Relaxed structures from a DFT study of Se on N's site at the threading edge (a-type) dislocation in GaN (P63mc)

They can include metastable forms and reference structures, such as a clean host or a free molecule. Learned potentials proposed many of the starting structures, and made any amorphous part.

The defect in the dipole's cell (Ga340N339Se, charge -1), relaxed in r2SCAN:
680
Lattice="27.1054 0 -0.0001 1.511 27.6512 -0.0001 0 0 10.3674" pbc="T T T"
Ga 19.517 1.544 0.001
Ga 16.184 1.613 0.002
Ga 22.852 1.591 0
Ga 12.805 1.789 0.004
Ga 26.242 1.751 0.001
Ga 2.553 1.941 0.002
Ga 9.417 1.961 0.004
Ga 5.99 2.132 0.001
Ga 17.88 4.289 0.001
Ga 21.157 4.273 0
Ga 14.59 4.389 0
Ga 4.119 4.737 0.003
Ga 7.861 4.762 0.005
Ga 19.52 7.01 0
Ga 16.334 7.077 0.001
Ga 13.167 7.214 0
Ga 10.041 7.409 0.001
Ga 17.975 9.809 0.003
Ga 21.073 9.768 0
Ga 14.912 9.947 0.005
Ga 27.2 10.026 0
Ga 11.897 10.135 0.006
Ga 8.969 10.419 0.001
Ga 19.523 12.547 0
Ga 16.497 12.694 0.005
Ga 13.503 12.899 0.007
Ga 10.528 13.125 0.006
Ga 4.454 13.264 0
Ga 7.516 13.286 0.004
Ga 18.046 15.417 0.001
Ga 15.075 15.668 0.009
Ga 12.077 15.863 0.01
Ga 9.047 16.014 0.008
Ga 5.973 16.054 0.004
Ga 19.642 18.005 0.043
Ga 16.706 18.432 0.013
Ga 13.677 18.608 0.013
Ga 10.613 18.749 0.01
Ga 4.394 18.797 0.003
Ga 7.509 18.817 0.007
Ga 15.412 21.32 0.012
Ga 26.686 21.381 0.013
Ga 2.726 21.503 0.002
Ga 12.276 21.463 0.01
Ga 5.911 21.566 0.005
Ga 9.101 21.551 0.007
Ga 21.011 23.649 0.004
Ga 17.444 23.985 0.012
Ga 14.098 24.109 0.009
Ga 27.976 24.128 -0.001
Ga 10.787 24.245 0.006
Ga 4.208 24.259 0.002
Ga 7.502 24.298 0.004
Ga 19.336 26.484 0
Ga 15.907 26.7 0.008
Ga 26.14 26.662 0.001
Ga 2.447 26.855 0.003
Ga 12.533 26.86 0.006
Ga 5.833 27.006 0.002
Ga 9.166 27.007 0.004
Ga 18.401 21.272 0.091
N 17.977 9.815 1.949
N 21.076 9.773 1.944
N 24.17 9.846 1.942
N 27.213 10.04 1.942
N 3.036 10.371 1.925
N 8.943 10.421 1.93
N 5.989 10.65 1.904
N 19.526 12.558 1.935
N 22.575 12.568 1.928
N 16.502 12.705 1.947
N 25.588 12.757 1.934
N 1.439 13.06 1.933
N 10.534 13.137 1.945
N 4.441 13.291 1.931
N 7.528 13.314 1.935
N 21.04 15.28 1.897
N 18.041 15.428 1.934
N 24.031 15.446 1.919
N 26.981 15.775 1.927
N 2.893 15.987 1.937
N 9.058 16.032 1.947
N 5.974 16.068 1.943
N 19.558 18.092 1.942
N 22.483 18.113 1.858
N 25.379 18.49 1.896
N 1.301 18.697 1.937
N 4.393 18.804 1.947
N 23.495 21.154 1.893
N 19.516 1.525 1.967
N 16.185 1.59 1.969
N 22.851 1.567 1.966
N 26.247 1.725 1.966
N 12.804 1.761 1.969
N 2.558 1.916 1.969
N 9.412 1.939 1.972
N 5.99 2.098 1.977
N 17.878 4.277 1.963
N 21.16 4.258 1.961
N 24.466 4.328 1.962
N 14.583 4.375 1.965
N 0.726 4.491 1.965
N 11.236 4.546 1.969
N 4.165 4.71 1.974
N 7.813 4.735 1.977
N 19.521 7.006 1.956
N 22.73 7.023 1.954
N 16.322 7.075 1.958
N 25.952 7.134 1.955
N 13.12 7.217 1.961
N 2.092 7.354 1.954
N 9.89 7.42 1.958
N 5.211 7.797 1.954
N 6.78 7.81 1.956
N 14.906 9.956 1.953
N 11.878 10.148 1.951
N 13.509 12.918 1.952
N 15.079 15.686 1.954
N 12.085 15.881 1.952
N 16.675 18.446 1.952
N 13.669 18.627 1.956
N 7.511 18.824 1.951
N 10.615 18.762 1.954
N 18.476 21.197 2.031
N 15.429 21.316 1.966
N 26.633 21.357 1.963
N 2.709 21.494 1.955
N 9.103 21.548 1.96
N 12.281 21.462 1.963
N 5.908 21.561 1.957
N 21.009 23.624 1.975
N 17.461 23.919 1.977
N 24.572 23.893 1.959
N 14.103 24.083 1.97
N 27.975 24.094 1.961
N 4.208 24.236 1.962
N 10.79 24.227 1.967
N 7.504 24.282 1.965
N 22.708 26.449 1.97
N 19.337 26.457 1.973
N 26.142 26.634 1.966
N 15.913 26.659 1.972
N 2.447 26.823 1.966
N 12.536 26.833 1.97
N 5.83 26.98 1.969
N 9.171 26.983 1.971
Ga 22.135 19.946 2.432
Ga 19.885 19.967 2.444
Ga 21.047 17.083 2.547
Ga 24.023 17.287 2.535
Ga 17.845 0.667 2.593
Ga 21.187 0.657 2.592
Ga 14.458 0.842 2.599
Ga 24.58 0.816 2.594
Ga 0.886 1.004 2.597
Ga 11.073 1.018 2.599
Ga 4.304 1.18 2.595
Ga 7.673 1.185 2.596
Ga 16.214 3.438 2.595
Ga 19.516 3.373 2.594
Ga 22.824 3.413 2.593
Ga 12.875 3.599 2.597
Ga 26.18 3.561 2.594
Ga 2.479 3.754 2.599
Ga 9.493 3.78 2.601
Ga 5.991 3.975 2.601
Ga 17.907 6.12 2.595
Ga 21.132 6.101 2.594
Ga 14.685 6.219 2.596
Ga 24.369 6.169 2.592
Ga 0.526 6.327 2.592
Ga 11.447 6.385 2.596
Ga 3.817 6.532 2.594
Ga 8.173 6.56 2.598
Ga 19.519 8.846 2.596
Ga 16.402 8.917 2.599
Ga 22.648 8.862 2.593
Ga 25.757 8.972 2.595
Ga 13.324 9.06 2.601
Ga 1.702 9.18 2.597
Ga 10.292 9.251 2.602
Ga 4.611 9.553 2.592
Ga 7.378 9.573 2.594
Ga 17.981 11.65 2.596
Ga 21.058 11.605 2.589
Ga 24.134 11.681 2.588
Ga 14.946 11.801 2.6
Ga 27.157 11.886 2.59
Ga 11.947 12 2.6
Ga 3.008 12.195 2.591
Ga 8.974 12.242 2.598
Ga 5.989 12.407 2.595
Ga 19.515 14.381 2.584
Ga 22.578 14.391 2.578
Ga 16.499 14.54 2.599
Ga 25.592 14.596 2.582
Ga 13.523 14.767 2.601
Ga 1.44 14.896 2.584
Ga 10.528 14.969 2.6
Ga 4.448 15.097 2.595
Ga 7.507 15.119 2.599
Ga 18.04 17.247 2.603
Ga 15.118 17.535 2.602
Ga 26.941 17.619 2.571
Ga 12.105 17.719 2.602
Ga 2.867 17.812 2.59
Ga 5.954 17.889 2.596
Ga 9.048 17.856 2.6
Ga 16.907 20.262 2.636
Ga 25.116 20.304 2.552
Ga 1.149 20.518 2.595
Ga 13.815 20.46 2.605
Ga 4.322 20.63 2.594
Ga 10.671 20.592 2.6
Ga 7.502 20.653 2.597
Ga 19.12 22.943 2.607
Ga 22.916 22.9 2.56
Ga 15.728 23.134 2.596
Ga 26.334 23.159 2.588
Ga 2.572 23.318 2.59
Ga 12.41 23.292 2.597
Ga 5.865 23.392 2.594
Ga 9.134 23.381 2.596
Ga 21.024 25.525 2.586
Ga 17.574 25.74 2.602
Ga 24.471 25.715 2.59
Ga 14.185 25.913 2.599
Ga 27.889 25.916 2.594
Ga 4.168 26.071 2.594
Ga 7.5 26.122 2.595
Ga 10.824 26.066 2.597
N 17.909 6.124 4.549
N 21.124 6.107 4.547
N 14.708 6.219 4.549
N 24.345 6.174 4.545
N 0.446 6.319 4.542
N 11.532 6.371 4.546
N 3.562 6.491 4.523
N 8.438 6.516 4.526
N 19.514 8.839 4.54
N 16.402 8.906 4.542
N 22.642 8.855 4.537
N 13.341 9.045 4.543
N 25.742 8.96 4.534
N 1.665 9.16 4.532
N 10.334 9.227 4.539
N 4.541 9.537 4.504
N 7.455 9.557 4.507
N 17.967 11.63 4.535
N 21.056 11.589 4.529
N 24.143 11.662 4.526
N 14.939 11.784 4.542
N 27.165 11.869 4.529
N 11.944 11.979 4.543
N 3.008 12.187 4.523
N 8.981 12.235 4.53
N 5.992 12.37 4.515
N 19.497 14.346 4.517
N 22.591 14.359 4.508
N 16.492 14.528 4.538
N 25.603 14.581 4.517
N 13.515 14.747 4.545
N 1.453 14.881 4.524
N 10.523 14.957 4.541
N 4.459 15.078 4.529
N 7.503 15.101 4.533
N 21.032 16.993 4.455
N 18.067 17.244 4.528
N 24.012 17.273 4.464
N 15.137 17.519 4.549
N 26.934 17.604 4.518
N 12.111 17.708 4.548
N 2.868 17.801 4.533
N 9.047 17.846 4.544
N 5.954 17.882 4.54
N 20.241 19.861 4.523
N 21.816 19.858 4.495
N 24.965 20.293 4.506
N 28.204 20.517 4.546
N 4.307 20.633 4.547
N 22.857 22.957 4.534
N 17.839 0.695 4.562
N 21.19 0.69 4.56
N 24.581 0.849 4.557
N 14.46 0.863 4.562
N 0.885 1.034 4.56
N 11.075 1.04 4.563
N 4.31 1.213 4.565
N 7.67 1.215 4.566
N 19.515 3.391 4.555
N 22.823 3.435 4.554
N 16.213 3.455 4.557
N 12.883 3.612 4.558
N 26.173 3.582 4.555
N 2.467 3.769 4.563
N 9.508 3.79 4.565
N 5.993 4.034 4.577
N 17.085 20.246 4.576
N 13.876 20.454 4.562
N 10.688 20.591 4.555
N 7.502 20.655 4.55
N 19.185 22.966 4.57
N 15.756 23.139 4.564
N 26.307 23.174 4.553
N 2.564 23.335 4.552
N 12.42 23.302 4.56
N 5.864 23.406 4.554
N 9.136 23.393 4.557
N 21.023 25.571 4.567
N 24.466 25.75 4.558
N 17.584 25.754 4.568
N 14.19 25.932 4.563
N 27.885 25.944 4.557
N 4.171 26.099 4.559
N 7.501 26.143 4.559
N 10.822 26.088 4.562
Ga 4.884 7.715 5.089
Ga 7.11 7.733 5.092
Ga 19.657 18.088 5.146
Ga 22.424 18.088 5.113
Ga 18.822 21.127 5.146
Ga 23.227 21.122 5.141
Ga 19.516 1.545 5.184
Ga 16.185 1.612 5.187
Ga 22.853 1.593 5.184
Ga 26.241 1.75 5.185
Ga 12.811 1.779 5.188
Ga 2.551 1.938 5.186
Ga 9.419 1.957 5.188
Ga 5.99 2.129 5.184
Ga 17.88 4.289 5.184
Ga 21.158 4.274 5.183
Ga 24.459 4.346 5.182
Ga 14.59 4.388 5.184
Ga 0.705 4.505 5.18
Ga 11.258 4.553 5.182
Ga 4.118 4.737 5.187
Ga 7.862 4.76 5.189
Ga 19.521 7.011 5.184
Ga 22.716 7.03 5.182
Ga 16.334 7.076 5.185
Ga 25.907 7.139 5.18
Ga 13.167 7.214 5.184
Ga 1.944 7.348 5.181
Ga 10.042 7.407 5.185
Ga 17.975 9.808 5.187
Ga 21.074 9.771 5.184
Ga 24.165 9.844 5.183
Ga 14.913 9.948 5.189
Ga 27.195 10.037 5.182
Ga 11.897 10.135 5.19
Ga 3.012 10.373 5.18
Ga 8.969 10.419 5.185
Ga 5.989 10.575 5.171
Ga 19.522 12.545 5.183
Ga 22.584 12.561 5.178
Ga 16.499 12.697 5.189
Ga 25.593 12.757 5.176
Ga 13.504 12.9 5.191
Ga 1.445 13.055 5.179
Ga 10.528 13.126 5.19
Ga 4.452 13.265 5.184
Ga 7.515 13.287 5.187
Ga 21.044 15.253 5.174
Ga 18.057 15.425 5.191
Ga 24.028 15.463 5.162
Ga 15.08 15.669 5.193
Ga 26.984 15.766 5.173
Ga 12.08 15.866 5.194
Ga 2.897 15.972 5.183
Ga 9.047 16.016 5.192
Ga 5.97 16.055 5.188
Ga 16.725 18.415 5.212
Ga 25.33 18.472 5.17
Ga 13.693 18.608 5.199
Ga 1.275 18.68 5.181
Ga 10.619 18.75 5.195
Ga 4.38 18.795 5.187
Ga 7.506 18.817 5.191
Ga 15.545 21.298 5.201
Ga 26.51 21.327 5.172
Ga 2.666 21.491 5.184
Ga 9.109 21.548 5.19
Ga 12.319 21.456 5.193
Ga 5.894 21.562 5.187
Ga 21.029 23.684 5.196
Ga 17.502 23.907 5.197
Ga 24.544 23.899 5.186
Ga 14.124 24.088 5.191
Ga 27.951 24.1 5.185
Ga 4.197 24.248 5.185
Ga 10.795 24.238 5.19
Ga 7.501 24.293 5.188
Ga 19.34 26.486 5.188
Ga 22.714 26.48 5.183
Ga 15.924 26.673 5.191
Ga 26.135 26.658 5.186
Ga 2.44 26.845 5.186
Ga 12.541 26.85 5.19
Ga 5.831 27.001 5.186
Ga 9.167 27.002 5.187
N 22.512 18.032 6.996
N 23.536 21.19 7.033
N 19.515 1.525 7.15
N 26.247 1.725 7.149
N 17.878 4.276 7.146
N 21.159 4.258 7.145
N 24.466 4.328 7.146
N 14.583 4.375 7.149
N 0.726 4.491 7.149
N 19.521 7.006 7.139
N 22.73 7.023 7.138
N 16.322 7.075 7.142
N 25.952 7.134 7.138
N 13.12 7.217 7.144
N 2.092 7.353 7.136
N 9.891 7.419 7.142
N 5.212 7.796 7.138
N 6.78 7.81 7.139
N 17.976 9.815 7.132
N 21.076 9.773 7.128
N 24.171 9.845 7.125
N 14.907 9.958 7.136
N 27.214 10.038 7.124
N 11.879 10.149 7.135
N 3.036 10.371 7.109
N 8.943 10.421 7.113
N 5.989 10.65 7.088
N 19.526 12.557 7.119
N 22.577 12.567 7.111
N 16.505 12.711 7.131
N 25.591 12.752 7.113
N 13.51 12.919 7.136
N 1.44 13.059 7.118
N 10.534 13.138 7.129
N 4.441 13.291 7.114
N 7.529 13.314 7.118
N 21.039 15.278 7.094
N 18.052 15.442 7.124
N 24.042 15.44 7.089
N 15.083 15.691 7.137
N 26.985 15.773 7.113
N 12.087 15.882 7.135
N 2.895 15.987 7.12
N 9.06 16.032 7.131
N 5.975 16.068 7.126
N 19.591 18.122 7.063
N 16.691 18.448 7.146
N 25.381 18.49 7.105
N 13.679 18.625 7.14
N 1.304 18.695 7.119
N 4.394 18.803 7.13
N 7.514 18.824 7.135
N 10.62 18.761 7.138
N 18.583 21.163 7.08
N 15.466 21.314 7.143
N 26.624 21.347 7.111
N 2.708 21.494 7.131
N 9.108 21.547 7.141
N 12.295 21.46 7.142
N 5.909 21.56 7.138
N 24.575 23.898 7.149
N 27.976 24.091 7.142
N 4.208 24.236 7.145
N 10.792 24.226 7.149
N 7.505 24.282 7.147
N 26.143 26.636 7.15
N 2.447 26.822 7.148
N 16.186 1.589 7.153
N 22.851 1.567 7.15
N 12.806 1.759 7.152
N 2.558 1.916 7.153
N 9.413 1.938 7.155
N 5.991 2.098 7.161
N 11.236 4.545 7.152
N 4.166 4.709 7.158
N 7.814 4.735 7.16
N 21.016 23.621 7.177
N 17.468 23.899 7.157
N 14.106 24.08 7.151
N 22.709 26.449 7.155
N 19.339 26.455 7.159
N 15.916 26.653 7.152
N 12.537 26.831 7.152
N 5.831 26.98 7.152
N 9.171 26.982 7.154
Ga 20.035 19.992 7.459
Ga 22.297 19.86 7.642
Ga 21.05 17.091 7.73
Ga 17.845 0.665 7.779
Ga 21.186 0.656 7.777
Ga 14.459 0.839 7.78
Ga 24.581 0.817 7.778
Ga 0.886 1.004 7.779
Ga 11.074 1.018 7.782
Ga 4.305 1.18 7.778
Ga 7.673 1.185 7.779
Ga 16.214 3.437 7.779
Ga 19.516 3.372 7.778
Ga 22.824 3.413 7.777
Ga 12.875 3.598 7.78
Ga 26.18 3.561 7.778
Ga 2.479 3.753 7.783
Ga 9.493 3.78 7.784
Ga 5.991 3.975 7.784
Ga 17.907 6.12 7.779
Ga 21.131 6.101 7.777
Ga 14.685 6.219 7.78
Ga 24.369 6.169 7.776
Ga 0.526 6.327 7.776
Ga 11.447 6.385 7.779
Ga 3.817 6.532 7.777
Ga 8.174 6.56 7.782
Ga 19.519 8.846 7.779
Ga 16.402 8.918 7.783
Ga 22.648 8.862 7.777
Ga 25.757 8.971 7.778
Ga 13.325 9.062 7.785
Ga 1.702 9.179 7.78
Ga 10.292 9.252 7.786
Ga 4.611 9.553 7.776
Ga 7.378 9.572 7.778
Ga 21.059 11.605 7.772
Ga 17.981 11.65 7.78
Ga 24.136 11.681 7.771
Ga 14.949 11.804 7.783
Ga 27.159 11.883 7.772
Ga 11.949 12.001 7.783
Ga 3.01 12.194 7.776
Ga 8.974 12.243 7.781
Ga 5.99 12.407 7.779
Ga 19.516 14.379 7.772
Ga 22.587 14.392 7.756
Ga 16.505 14.549 7.78
Ga 25.596 14.589 7.762
Ga 13.527 14.769 7.784
Ga 1.444 14.895 7.772
Ga 10.531 14.97 7.783
Ga 4.45 15.097 7.779
Ga 7.509 15.119 7.782
Ga 18.082 17.276 7.774
Ga 24.035 17.269 7.763
Ga 15.131 17.538 7.791
Ga 26.95 17.616 7.765
Ga 12.111 17.72 7.785
Ga 2.87 17.812 7.776
Ga 5.957 17.89 7.78
Ga 9.051 17.856 7.783
Ga 16.977 20.279 7.771
Ga 25.124 20.31 7.791
Ga 1.147 20.522 7.765
Ga 13.835 20.46 7.776
Ga 4.323 20.631 7.773
Ga 10.678 20.593 7.779
Ga 7.504 20.653 7.778
Ga 19.108 22.914 7.799
Ga 22.93 22.885 7.773
Ga 15.727 23.133 7.779
Ga 26.338 23.148 7.765
Ga 2.574 23.317 7.772
Ga 12.412 23.29 7.778
Ga 5.866 23.391 7.776
Ga 9.135 23.38 7.778
Ga 21.026 25.518 7.778
Ga 17.576 25.731 7.777
Ga 24.473 25.717 7.775
Ga 14.186 25.911 7.779
Ga 27.889 25.915 7.774
Ga 4.169 26.071 7.776
Ga 7.501 26.122 7.778
Ga 10.824 26.065 7.779
N 22.779 19.641 9.419
N 17.841 0.695 9.746
N 21.189 0.685 9.745
N 14.451 0.882 9.743
N 24.582 0.852 9.741
N 0.888 1.042 9.743
N 11.072 1.048 9.746
N 4.312 1.217 9.748
N 7.668 1.218 9.749
N 19.515 3.39 9.739
N 22.822 3.434 9.738
N 16.214 3.457 9.74
N 12.88 3.619 9.741
N 26.173 3.583 9.738
N 2.469 3.771 9.746
N 9.507 3.793 9.749
N 17.909 6.124 9.732
N 21.124 6.106 9.731
N 14.709 6.22 9.733
N 24.345 6.173 9.729
N 0.447 6.317 9.725
N 11.532 6.374 9.73
N 3.564 6.49 9.707
N 8.438 6.517 9.71
N 19.513 8.837 9.723
N 16.403 8.906 9.726
N 22.641 8.852 9.72
N 13.341 9.044 9.726
N 25.744 8.954 9.718
N 1.67 9.154 9.715
N 10.334 9.228 9.722
N 4.543 9.536 9.688
N 7.455 9.556 9.69
N 17.968 11.631 9.719
N 21.054 11.585 9.712
N 24.147 11.652 9.709
N 14.938 11.782 9.725
N 27.179 11.851 9.711
N 11.944 11.979 9.726
N 3.012 12.184 9.707
N 8.981 12.234 9.713
N 5.994 12.368 9.699
N 22.603 14.341 9.688
N 19.501 14.351 9.704
N 16.485 14.523 9.719
N 25.641 14.534 9.698
N 13.513 14.745 9.728
N 1.465 14.876 9.709
N 10.522 14.955 9.724
N 4.465 15.075 9.712
N 7.505 15.099 9.717
N 21.066 17.012 9.654
N 18.057 17.243 9.706
N 24.115 17.155 9.68
N 15.124 17.516 9.735
N 26.979 17.595 9.702
N 12.103 17.704 9.731
N 2.889 17.797 9.717
N 9.046 17.843 9.727
N 5.962 17.879 9.722
N 16.886 20.28 9.728
N 25.277 20.352 9.725
N 1.207 20.526 9.719
N 13.798 20.453 9.733
N 4.344 20.633 9.727
N 10.666 20.59 9.734
N 7.506 20.654 9.731
N 22.908 22.925 9.74
N 26.354 23.206 9.735
N 2.583 23.346 9.737
N 12.404 23.308 9.744
N 5.87 23.41 9.737
N 9.133 23.395 9.74
N 17.557 25.807 9.741
N 24.473 25.755 9.742
N 14.178 25.947 9.745
N 27.897 25.964 9.738
N 4.176 26.107 9.742
N 7.502 26.147 9.742
N 10.818 26.094 9.745
N 5.993 4.036 9.76
N 19.058 23.041 9.762
N 15.713 23.161 9.752
N 21.022 25.554 9.754
Se 20.278 20.196 9.899
Ga 4.885 7.714 10.272
Ga 7.111 7.734 10.276
Ga 21.063 15.25 10.343
Ga 26.991 15.762 10.35
Ga 22.54 18.058 10.298
Ga 25.364 18.49 10.311
Ga 23.485 21.077 10.3
Ga 24.458 4.345 10.365
Ga 0.706 4.505 10.364
Ga 11.257 4.557 10.366
Ga 22.716 7.028 10.366
Ga 25.908 7.135 10.364
Ga 1.946 7.344 10.365
Ga 24.166 9.837 10.366
Ga 3.013 10.371 10.363
Ga 5.99 10.575 10.355
Ga 22.585 12.549 10.361
Ga 25.608 12.729 10.362
Ga 1.448 13.051 10.361
Ga 24.068 15.395 10.356
Ga 2.904 15.971 10.366
Ga 1.302 18.687 10.361
Ga 24.566 23.903 10.36
Ga 22.714 26.471 10.365
